* (10-10) NiAs-type PtSn surface, 10.7 Å film: optB88-vdW calculated band gap 0.0 eV; vs experimental value: bulk PtSn (B8_1, P63/mmc): band gap = 0 eV (a metal, no gap)